tetragonal SrAuSi<sub>3</sub> [No. 107], (100) surface plane, film thickness 8.9 Å by GGA-PBE -> surface energy σ 0.68 J m⁻²
trigonal TiMoS<sub>2</sub>Te<sub>2</sub> [No. 156], P at the S position (next to 3 Mo), 1-in-8 replacement by r2SCAN+D3(BJ) -> energy of substitution 1.37 eV
trigonal ordered Si<sub>0.125</sub>Ge<sub>0.875</sub> [No. 156], neutral Ge-on-Si antisite defect, simulation box of 72 atoms by GGA-PBEsol -> average nearest-neighbor outward relaxation at the defect site 0.041 Å, largest displacement magnitude among host-lattice atoms 0.045 Å
monoclinic Nb6C5 [C2/m], (110) surface, 9.0 Å film by BLYP -> density of states N(E) averaged over approximately E<sub>F</sub> ± 0.2 eV 0.511 states/eV per atom
alpha-KBH<sub>4</sub> [No. 216], (110) surface plane, film thickness 7.1 Å by RPBE+D3 -> calculated bandgap energy 4.85 eV
AlN, (001) slab, roughly 8 Å in thickness, outermost Al sites occupied by In by r²SCAN -> ionization potential (IP) 1.80 eV
monoclinic NaLiY<sub>2</sub>Se<sub>4</sub> [No. 12] by GGA-PBEsol -> lattice parameter along the a axis 13.46 Å, unit-cell parameter b 4.051 Å, length of lattice vector c 7.016 Å
monoclinic ordered In<sub>0.75</sub>Ga<sub>0.25</sub>S [No. 6] by GGA-PBEsol -> CBM effective mass 0.26 m₀
rhombohedral TiBiRu<sub>2</sub>O<sub>6</sub> [No. 146] by WC (remark: doubtful) -> density of states N(E) averaged over approximately E<sub>F</sub> ± 0.4 eV 0.459 states/eV per atom
trigonal MoSi<sub>4</sub>C<sub>5</sub> [No. 156], Sb at the Si position (site 4 of 4), 1-in-16 replacement by r²SCAN (remark: doubtful) -> energy of substitution 3.29 eV
orthorhombic MnFeCo<sub>2</sub> [No. 44], (010) surface plane, film thickness 4.0 Å by GGA-PBE -> net magnetic moment μ 2.46 μB/atom
orthorhombic PbGa<sub>2</sub>O<sub>4</sub> [No. 40] by LDA (remark: doubtful) -> CBM effective mass 1.11 m₀
1T-TiSe2 [P-3m1], sheet, 4 layers by SCAN -> electron work function 5.49 eV
monoclinic SbGaSe<sub>2</sub>Te [No. 8] by LDA -> cell volume per atom 25.1 Å3/atom
tetragonal LiAgGa<sub>2</sub>Te<sub>4</sub> [No. 82], Mn at the Ag position, 1-in-4 replacement by r²SCAN -> energy of substitution 0.33 eV
wurtzite ZnO [No. 186], neutral interstitial O, simulation box of 36 atoms by GGA-PBE -> largest displacement magnitude among host-lattice atoms 0.734 Å
tetragonal SrAg<sub>2</sub>Ge<sub>2</sub> [No. 139], neutral Ag-on-Sr antisite defect, 25-atom supercell, referenced to the pure elements by AM05 (remark: doubtful: it includes the strain energy of another functional's geometry) -> formation energy 3.85 eV
Ca2BrCl3 [Pm] by GGA-PBEsol -> harmonic average of the effective mass of holes over crystal directions 1.620 m₀, VRH shear modulus G 11.82 GPa, Young's modulus E in the Hill approximation 30.11 GPa, ω<sub>max</sub>(Γ) of the simulation cell 237.7 cm-1, CaBr<sub>2</sub>–CaCl<sub>2</sub> mixing energy (Pnnm endmembers as reference) 2.043 meV per atom, Poisson's ratio (Hill) 0.274
orthorhombic Ag<sub>3</sub>Cu<sub>3</sub>Sn<sub>2</sub> [No. 25], Cd at the Ag position (site 2 of 2), 1 in every 12, with -0.75% equibiaxial strain parallel to (100) in the ordered crystal's frame by LDA -> energy of substitution 0.36 eV
tetragonal Hf<sub>2</sub>ZrTiO<sub>8</sub> [No. 121], neutral O vacancy (3-fold site), 24-atom supercell, referenced to the pure elements by GGA-PBE (remark: doubtful) -> formation energy 5.90 eV
orthorhombic Mn<sub>3</sub>CuAu<sub>2</sub>Sn<sub>2</sub> [No. 38] by MACE-MPA-0 (machine-learned potential) (remark: doubtful: the cell and its end members may not have kept one structure) -> Mn<sub>3</sub>Cu<sub>3</sub>Sn<sub>2</sub>–Mn<sub>3</sub>Au<sub>3</sub>Sn<sub>2</sub> mixing energy (Amm2 endmembers as reference) -0.246 meV per atom
GaAl2Sb3 [P3m1] by GGA-PBEsol -> cell volume per atom 29.1 Å3/atom
rhombohedral Mg<sub>2</sub>AsCl [No. 160], (11-20) surface plane, film thickness 8.7 Å by HSE -> calculated bandgap energy 1.62 eV
ZrTiSi4 [Amm2], (010) surface, 3.6 Å film by revPBE -> electron work function 4.21 eV